DFT results

Q: What does LAK on r²SCAN geometries give for an In atom (bonded to 5 O; to 6 O without the defect; 2.54 Å from the defect) at an O vacancy (charge +2; the missing O was bonded to 3 In and 1 Ga; nearest metals In at 2.4 Å, In at 2.4 Å, In at 2.5 Å, Ga at 2.6 Å and Ga at 2.6 Å) in amorphous oxide with a metal composition of In:Ga:Zn = 2:3:1 (remark: such values missed their lab check, which had only other elements; a learned potential made the glass; includes a lasting rearrangement of the glass)?
A: The quadrupole coupling C_Q of ¹¹⁵In is 230 MHz.

Q: What does LAK on r²SCAN geometries give for an In atom (bonded to 6 O at 2.05 to 2.46 Å) in amorphous In2O3 (quenched, defect-free, sample ID 7) (remark: such values missed their lab check, which had only other elements; a learned potential made the glass; the sign means little, as η is near 1)?
A: The quadrupole coupling C_Q of ¹¹⁵In is 113 MHz.

Q: What does r2SCAN meta-GGA give for an In atom (bonded to 5 O; 3.87 Å from the defect) at an O vacancy holding one H (charge +1; as H on metal; the missing O was bonded to 3 In; nearest metals In at 1.9 Å, In at 2.0 Å, In at 2.1 Å, In at 3.6 Å and In at 3.7 Å) in amorphous In-Zn-O with In:Zn = 5:1 (remark: such values missed their lab check, which had only other elements; a learned potential made the glass; the sign means little, as η is near 1)?
A: The quadrupole coupling C_Q of ¹¹⁵In is 126 MHz and the field-gradient asymmetry η is 0.91.

Q: What does LAK on r²SCAN geometries give for an In atom (neighbours O at 2.17, 2.20, 2.21, 2.29 and 2.31 Å; H at 1.81 Å; nearest metal In at 3.36 Å; 1.81 Å from the defect) at interstitial H (charge -1; as H on metal; nearest metals In at 1.8 Å, In at 2.6 Å, In at 2.9 Å, In at 3.0 Å and In at 3.1 Å) in amorphous In-Ga-Zn oxide (In:Ga:Zn = 10:1:1) (remark: such values missed their lab check, which had only other elements; a learned potential made the glass; the structure isn't a minimum in HSE06; usually not the lowest form at this charge)?
A: The quadrupole coupling C_Q of ¹¹⁵In is -273 MHz and the field-gradient asymmetry η is 0.53.

Task: estimate the r2SCAN meta-GGA result for an In atom (bonded to 5 O; 2.78 Å from the defect) at interstitial H (charge +1; as a hydroxyl; nearest metals Ga at 2.4 Å, Ga at 2.7 Å, In at 2.8 Å, In at 2.8 Å and In at 2.8 Å) in amorphous In-Ga-O with In:Ga = 1:1 (remark: such values missed their lab check, which had only other elements; a learned potential made the glass).
Answer: quadrupole coupling C_Q of ¹¹⁵In 173 MHz and field-gradient asymmetry η 0.46

Q: What does HSE06 on r²SCAN geometries give for an In atom (bonded to 6 O; 3.17 Å from the defect) at an O vacancy (charge 0; the missing O was bonded to 2 In, 1 Ga and 1 Zn; nearest metals Zn at 1.5 Å, Ga at 1.7 Å, In at 2.2 Å, In at 2.7 Å and In at 3.2 Å) in amorphous oxide with a metal composition of In:Ga:Zn = 3:2:1 (remark: such values missed their lab check, which had only other elements; a learned potential made the glass; the sign means little, as η is near 1)?
A: The quadrupole coupling C_Q of ¹¹⁵In is 292 MHz.

Q: What does r²SCAN with semicore states give for an In atom (bonded to 6 O at 2.02 to 2.43 Å) in amorphous In-Ga-O with In:Ga = 1:2 (quenched, defect-free, sample ID 3) (remark: such values missed their lab check, which had only other elements; a learned potential made the glass)?
A: The quadrupole coupling C_Q of ¹¹⁵In is -244 MHz.

Task: estimate the LAK on r²SCAN geometries result for an In atom (bonded to 6 O at 2.16 to 2.36 Å) in amorphous oxide with a metal composition of In:Ga:Zn = 2:1:1 (quenched, defect-free, sample ID 8) (remark: such values missed their lab check, which had only other elements; a learned potential made the glass).
Answer: quadrupole coupling C_Q of ¹¹⁵In -166 MHz

Task: estimate the HSE06 on r²SCAN geometries result for an In atom (bonded to 6 O; 3.21 Å from the defect) at interstitial H (charge -1; as a hydroxyl; nearest metals Ga at 2.5 Å, In at 2.7 Å, In at 2.8 Å, In at 3.2 Å and Ga at 3.2 Å) in amorphous oxide with a metal composition of In:Ga:Zn = 1:4:1 (remark: such values missed their lab check, which had only other elements; a learned potential made the glass; metals trap two of the electrons, and in HSE06 such forms are almost never as stable as charge +1).
Answer: quadrupole coupling C_Q of ¹¹⁵In 228 MHz

Q: What does LAK on r²SCAN geometries give for an In atom (bonded to 6 O; 3.89 Å from the defect) at an O vacancy (charge +2; the missing O was bonded to 2 In and 1 Ga; nearest metals In at 2.2 Å, In at 2.2 Å, Ga at 2.9 Å, In at 3.1 Å and Ga at 3.2 Å) in amorphous In-Ga oxide (In:Ga = 2:1) (remark: such values missed their lab check, which had only other elements; a learned potential made the glass)?
A: The quadrupole coupling C_Q of ¹¹⁵In is -391 MHz.

Task: estimate the LAK on r²SCAN geometries result for an In atom (bonded to 5 O; 3.45 Å from the defect) at two interstitial H from a split H2 (charge 0; as one H on metal and a hydroxyl; the metals nearest to either H are Zn at 1.6 Å, Zn at 1.7 Å, Zn at 2.5 Å, Zn at 2.5 Å and In at 2.7 Å) in amorphous In-Zn-O with In:Zn = 1:3 (remark: such values missed their lab check, which had only other elements; a learned potential made the glass; includes a lasting rearrangement of the glass).
Answer: quadrupole coupling C_Q of ¹¹⁵In 144 MHz

Task: estimate the HSE06 on r²SCAN geometries result for an In atom (bonded to 6 O; to 5 O without the defect; 2.55 Å from the defect) at interstitial H (charge +1; as a hydroxyl; nearest metals Ga at 2.2 Å, In at 2.6 Å, In at 3.0 Å, Ga at 3.1 Å and In at 3.2 Å) in amorphous In-Ga oxide (In:Ga = 3:1) (remark: such values missed their lab check, which had only other elements; a learned potential made the glass).
Answer: quadrupole coupling C_Q of ¹¹⁵In 163 MHz

Task: estimate the LAK on r²SCAN geometries result for an In atom (bonded to 6 O at 2.06 to 2.63 Å) in amorphous oxide with a metal composition of In:Ga:Zn = 2:1:3 (quenched, defect-free, sample ID 3) (remark: such values missed their lab check, which had only other elements; a learned potential made the glass; the sign means little, as η is near 1).
Answer: quadrupole coupling C_Q of ¹¹⁵In 321 MHz

Task: estimate the LAK on r²SCAN geometries result for an In atom (bonded to 4 O at 2.03 to 2.09 Å) in amorphous In-Zn-O with In:Zn = 2:1 (quenched, defect-free, sample ID 8) (remark: such values missed their lab check, which had only other elements; a learned potential made the glass).
Answer: quadrupole coupling C_Q of ¹¹⁵In 239 MHz

Q: What does r2SCAN meta-GGA give for an In atom (bonded to 6 O; 3.70 Å from the defect) at interstitial H (charge -1; as H on metal; nearest metals Zn at 1.6 Å, In at 1.9 Å, Ga at 2.8 Å, In at 2.9 Å and Ga at 3.0 Å) in amorphous oxide with a metal composition of In:Ga:Zn = 4:1:1 (remark: such values missed their lab check, which had only other elements; a learned potential made the glass; usually not the lowest form at this charge; includes a lasting rearrangement of the glass; the sign means little, as η is near 1)?
A: The quadrupole coupling C_Q of ¹¹⁵In is -108 MHz and the field-gradient asymmetry η is 0.93.

Q: What does r2SCAN meta-GGA give for an In atom (bonded to 4 O; to 5 O without the defect; 2.29 Å from the defect) at interstitial H (charge -1; as a hydroxyl; nearest metals In at 2.3 Å, Zn at 2.3 Å, Zn at 2.6 Å, In at 2.7 Å and In at 2.8 Å) in amorphous In-Ga-Zn oxide (In:Ga:Zn = 3:1:1) (remark: such values missed their lab check, which had only other elements; a learned potential made the glass; it may ionize in a larger cell; metals trap two of the electrons, and in HSE06 such forms are almost never as stable as charge +1)?
A: The quadrupole coupling C_Q of ¹¹⁵In is 393 MHz and the field-gradient asymmetry η is 0.28.